DFT results

DFT-PBEsol gives the (10-11) surface of A-type Y2O3 [P-3m1] (11.1 Å film) a surface formation energy of 2.0 J m-2. In the lab, Y2O3 (cubic, Ia-3) shows a mean surface energy of 1.66 J/m² (surface enthalpy). DFT (LDA) predicts that Mn$_4$RhTa [F$\bar{4}$3m] (remark: doubtful: the average over energy may be far from the value at the Fermi level itself, and can even change the other way) has a D(E) averaged from about 0.4 eV below to about 0.4 eV above E$_F$ of 1.370 states/eV per atom.